DFT results

Crystal  System  Method  Remark  Energy relative to its polar form at -2 V/nm [meV per 10-atom cell]  Energy relative to its polar form at -1 V/nm [meV per 10-atom cell]  Energy relative to its polar form at -0.4 V/nm [meV per 10-atom cell]  Energy relative to its polar form at 0 V/nm [meV per 10-atom cell]  Energy relative to its polar form at 0.4 V/nm [meV per 10-atom cell]  Energy relative to its polar form at 1 V/nm [meV per 10-atom cell]
CuInP2S6-type monolayer of AgBiP2Se6 at the transition state of uniform reversal with its dipole opposite to the polar form's  upward-polarized state, vertical D/ε0 field applied, sign positive up, ionic positions fixed  DFT (LDA)  not checked against measurements  61.56  65.90  68.42  70.06  71.68  74.05
CuInP2S6-type monolayer of CuBiP2S6 at the transition state of uniform reversal with its dipole like the polar form's  upward-polarized state, vertical D/ε0 field applied, sign positive up, ionic positions fixed  r2SCAN+rVV10  not checked against measurements  179.39  182.94  185.15  186.65  188.18  190.51